DFT results

We ran PET-OMAD-S (machine-learned potential) on Ba3Ti2S7 in I4/mmm and found that its lowest q = 0 optical phonon frequency ν<sub>opt</sub> (minus sign if imaginary) is -29.20 1/cm.
We ran r²SCAN on RbPtO<sub>6</sub>Cl in P312, trigonal (under uniaxial strain of -1% in the [0001] direction) and found that its lowest q = 0 optical phonon frequency ν<sub>opt</sub> (minus sign if imaginary) is 70.30 1/cm, its mean electronic dielectric constant ε<sub>∞</sub> is 4.263, its polarization-averaged long-wavelength refractive index is 2.065 and its signed birefringence (n<sub>ε</sub> − n<sub>ω</sub>) is -0.671.
When zinc-blende SiGe (under biaxial strain of +2.4% in the (111) plane) is calculated with PBEsol, the lowest q = 0 optical phonon frequency ν<sub>opt</sub> (minus sign if imaginary) is 386.6 1/cm, the lattice thermal conductivity at 300 K, averaged over x, y and z is 93.66 W/mK, the lattice thermal conductivity perpendicular to the c axis at 300 K is 92.92 W/mK, the κ<sub>ph</sub> ∥ c at 300 K is 95.15 W/mK and the average κ<sub>L</sub> at 300 K (isotopically pure) is 133.2 W/mK.
We ran PET-MAD-S 1.6 (machine-learned potential) on SrN<sub>6</sub> in Fddd, orthorhombic and found that its lowest q = 0 optical phonon frequency ν<sub>opt</sub> (minus sign if imaginary) is 49.68 1/cm.
We ran PET-OMAD-S (machine-learned potential) on Hg<sub>2</sub>Zn<sub>4</sub>SeTe<sub>5</sub> in P3m1, trigonal and found that its lowest q = 0 optical phonon frequency ν<sub>opt</sub> (minus sign if imaginary) is 15.16 1/cm.
When TiNiIrAl in F-43m, cubic (pressurized to 8 GPa) is calculated with PBEsol, the lowest q = 0 optical phonon frequency ν<sub>opt</sub> (minus sign if imaginary) is 140.4 1/cm.
When ScHf3C2S2 in P3m1 is calculated with PBEsol, the lowest q = 0 optical phonon frequency ν<sub>opt</sub> (minus sign if imaginary) is 80.82 1/cm, the phonon contribution to the basal-plane electrical resistivity at 300 K is 21.08 uOhm cm, the phonon resistivity ρ<sub>ph</sub> parallel to c at T = 300 K is 67.46 uOhm cm, the dimensionless electron–phonon coupling λ<sub>el</sub>-ph is 0.307 and the electronic mean free path at T = 300 K is 7.552 nm.
When černýite (Cu<sub>2</sub>CdSnS<sub>4</sub>) (+3.6% strain along [100], no Poisson relaxation) is calculated with PBEsol, the lowest q = 0 optical phonon frequency ν<sub>opt</sub> (minus sign if imaginary) is 61.40 1/cm.